DFT results

compound; space group; system; theory; remark; result
VAu3; P4/mmm; -; HSE06; "not the ground state; doubtful"; min. optical phonon freq. at Γ (imag. as negative) 60.23 cm-1
CGe3Si; Imm2; -; r2SCAN; -; min. optical phonon freq. at Γ (imag. as negative) 72.25 cm-1
BaYF5; P4/mmm; -2.25% biaxial strain in the (001) plane, other dimensions held; r2SCAN; -; "min. optical phonon freq. at Γ (imag. as negative) 102.2 cm-1; one-third of the trace of the high-frequency dielectric tensor 2.588; orientationally averaged refractive index in the long-wavelength limit 1.609; Δn (n_e − n_o) -0.021"
HgZn2SeTe2; Imm2; -; Stillinger-Weber (force field); -; min. optical phonon freq. at Γ (imag. as negative) 66.31 cm-1